According to r²SCAN+D3(BJ), ordered TaMoS0.5Se3.5 (space group P3m1) has a lattice constant a of 3.362 Å and a lattice constant c of 25.71 Å.
According to DFT (LDA), SnGeS4 (space group P2/m) has a volume of 20 Å³ per atom.
According to optB88-vdW, BiGeInTe4 (space group R3m) has a theoretical band gap of 0.0 eV.
At the DFT-PBEsol level, the (110) surface of TiSiGe (space group F222) (6.3 Å film) shows a surface energy of 1.9 J/m².
According to HSE03, Nb substituting for Sn (site 2 of 2) in Sn2GeSiO8 (space group Cmm2) (1 in 8) has a theoretical widest gap near the Fermi level of 2.107 eV, a theoretical gap between filled and empty levels of 1.089 eV, a net spin moment of the cell of 1 μB and a largest spin moment on one atom of 0.454 μB.
According to hybrid DFT (HSE06), In substituting for Tl in Sr2TlAsI2 (space group P-6m2) (under +0.75% of biaxial strain in the (0001) plane (on the ordered crystal's own axes), 1 in 4) has a theoretical widest gap near the Fermi level of 0.739 eV and a theoretical gap between filled and empty levels of 0.739 eV.
At the DFT-PBEsol level, the point defect Te_P in FeNbP (space group F-43m) (12.5% Te doping) shows a theoretical widest gap near the Fermi level of 0.384 eV and a theoretical gap between filled and empty levels of 0.000 eV.
At the DFT-PBEsol level, the (010) surface of Ag3In2BiO6 (space group C2/m) (5.1 Å film) shows an electron affinity of 3.8 eV.
According to DFT-PBEsol, the point defect N_O (6-fold site) in La2O3 (space group P-3m1) (biaxial ε_∥ = -1% on (0001), doping level 1/18) (remark: doubtful) has a largest spin moment on one atom of 0.523 μB.
According to DFT-PBE, the (101) facet of GaNaSe2 (space group I4/mcm) (7.4 Å thick film) has a surface energy of 0.4 J/m².
At the PBEsol+D3(BJ) level, vacancy-ordered double perovskite Cs2SnCl6 (space group Fm-3m) shows a theoretical band gap of 2.6 eV. When Cs2SnCl6 (Fm-3m) is measured, the band gap is 3.9 eV (vacancy-ordered double perovskite).
According to HSE06@PBE, the (100) surface of In2AlP2Sb (space group Imm2) (6.3 Å film) has a theoretical band gap of 0.7 eV.
At the DFT (LDA) level, Si2Zr (space group Cmcm) (remark: doubtful: it includes the strain energy of another functional's geometry) shows a formation energy of -0.8 eV per atom. Measurements on Si2Zr (Cmcm) find a formation enthalpy of -159.41 kJ/mol (298 K).
At the DFT-PBEsol level, the (001) facet of CoRuSi2 (space group P2_1) (13.7 Å thick film) shows a mean distance to the nearest neighbour of 2.326 Å, a distance between the film's outermost nuclei of 12.14 Å and a shortest distance between two atoms of 2.262 Å.
According to DFT-PBE, the (010) surface of AuCuSn2 (space group Imm2) (16.0 Å film) has a work function of 4.4 eV.
According to HSE06+D3(BJ), the (010) surface of AlH3 (space group Pnnm) (11.0 Å film) has an electron affinity of 3.0 eV.